Simulation summary

| compound | system | method | remark | result |
|---|---|---|---|---|
| bare Ru(0001) | reaction HfCl4 → HfCl3* + Cl* at a full inhibitor layer of diethyl sulfide (bound by Et2S → C2H5S* + C2H5*; 2.5 per nm²), less one molecule per cell,, 1.57 nm² cell, gas at 10 Pa | transition-state theory on r²SCAN+rVV10 | not checked against measurements; an unconfirmed saddle; with estimated vibrations | Arrhenius activation energy of the reaction from the adsorbed state at 250 °C 0.29 eV; log10 of the first-order pre-exponential factor for reaction of the adsorbed species in s⁻¹ at 250 °C 13.1; base-10 logarithm of the unimolecular rate constant from the adsorbed state in s⁻¹ at 250 °C 10.3; log10 of the backward rate constant (s⁻¹) at 250 °C 9.3; log10 of the gross forward rate per site in s⁻¹ at 250 °C, not corrected for the reverse reaction 4.1 |
| amorphous Si3N4 surface with 4.3 NH2 nm⁻² and 4.3 NH nm⁻² | reaction N-H* + TiBr4 → N-TiBr3* + HBr, 1.16 nm² cell, gas at 10 Pa | transition-state theory on optB88-vdW//r²SCAN+rVV10 | r2SCAN+rVV10 missed its lab check on sticking probabilities; includes a surface proton's move; its edge-sharing tetrahedra may be unusually reactive; one patch of a glass that a learned potential made; the saddle may be that of another motion; the slab has a lower form | Arrhenius activation energy of the reaction from the adsorbed state at 250 °C 1.03 eV; base-10 logarithm of the unimolecular rate constant from the adsorbed state in s⁻¹ at 250 °C 3.1 |
| amorphous SiO2 with 4.1 OH per nm², carrying the product of O-H* + RuCp2 → O-Ru(C5H5)* + CpH | reaction Ru(C5H5)* + H2 → RuH* + CpH, 1.45 nm² cell, gas at 10 Pa | transition-state theory on ωB97M-V//r²SCAN+rVV10 | not checked against measurements; a lower path may exist; a structure isn't fully relaxed; one patch of a glass that a learned potential made; the precursor's own reaction is doubtful; the slab has a lower form | Arrhenius activation energy of the reaction from the adsorbed state at 250 °C 1.56 eV; base-10 logarithm of the unimolecular rate constant from the adsorbed state in s⁻¹ at 250 °C -2.6; log10 of the backward rate constant (s⁻¹) at 250 °C 5.3; log10 of the gross forward rate per site in s⁻¹ at 250 °C, not corrected for the reverse reaction -9.8 |
| amorphous HfO2 film surface with an areal OH density of 6.7/nm² | reaction O-H* + Hf(NMe2)4 → O-Hf(NMe2)3* + HNMe2 (Hf(NMe2)4 = tetrakis(dimethylamido)hafnium) at a full inhibitor layer of pivalic acid (bound by tBuCOOH + OH* → C5H9O2* + H2O; 3.3 per nm²), 1.19 nm² cell, gas at 10 Pa | transition-state theory on HSE06-D3(BJ)//r²SCAN+rVV10 | not checked against measurements; a surface atom is drawn up, over an unknown barrier; an unconfirmed saddle; one patch of a glass that a learned potential made; with estimated vibrations | Arrhenius activation energy of the reaction from the adsorbed state at 250 °C 2.56 eV; base-10 logarithm of the unimolecular rate constant from the adsorbed state in s⁻¹ at 250 °C -14.7; log10 of the backward rate constant (s⁻¹) at 250 °C 7.4; log10 of the reaction probability at 250 °C -28.5 |
| amorphous Al2O3 film surface with an areal OH density of 7.2/nm² | reaction Mo(CO)6 → Mo(CO)5* + CO at a full inhibitor layer of butylamine (bound by BuNH2 + OH* → C4H10N* + H2O; 3.6 per nm²), 1.11 nm² cell, gas at 10 Pa | transition-state theory on HSE06-D3(BJ)//r²SCAN+rVV10 | not checked against measurements; an unconfirmed saddle; one patch of a glass that a learned potential made; the slab has a lower form; with estimated vibrations | Arrhenius activation energy of the reaction from the adsorbed state at 250 °C 1.31 eV; base-10 logarithm of the unimolecular rate constant from the adsorbed state in s⁻¹ at 250 °C -1.4; log10 of the backward rate constant (s⁻¹) at 250 °C 11.2; log10 of the reaction probability at 250 °C -14.1 |
| clean TiN(100) surface | reaction [C4H9S]* + Ru(C6H6)(chd) → [C4H9S]Ru(C6H6)* + chd (Ru(C6H6)(chd) = (benzene)(1,3-cyclohexadiene)ruthenium) at a full inhibitor layer of butanethiol (bound by BuSH → C4H9S* + ½ H2; 5.6 per nm²), 1.78 nm² cell, gas at 10 Pa | transition-state theory on rev-vdW-DF2//r²SCAN+rVV10 | not checked against measurements; from a constrained structure, not a true saddle; its electronic state is in doubt; the reference layer relaxed to a lower form; with estimated vibrations | Arrhenius activation energy of the reaction from the adsorbed state at 250 °C 5.91 eV; base-10 logarithm of the unimolecular rate constant from the adsorbed state in s⁻¹ at 250 °C -43.9; log10 of the reaction probability at 250 °C -59.0 |
| clean W(110) surface | reaction MoCl5 → MoCl4* + Cl* at a full inhibitor layer of iodoethane (bound by EtI → C2H4* + I* + ½ H2; 2.7 per nm²), less one molecule per cell,, 1.48 nm² cell, gas at 10 Pa | transition-state theory on rev-vdW-DF2//r²SCAN+rVV10 | not checked against measurements; an unconfirmed saddle; the inhibitors move aside, over an unknown barrier; the reference layer relaxed to a lower form; with estimated vibrations | Arrhenius activation energy of the reaction from the adsorbed state at 400 °C 0.32 eV; base-10 logarithm of the unimolecular rate constant from the adsorbed state in s⁻¹ at 400 °C 10.8; log10 of the gross forward rate per site in s⁻¹ at 400 °C, not corrected for the reverse reaction 4.1 |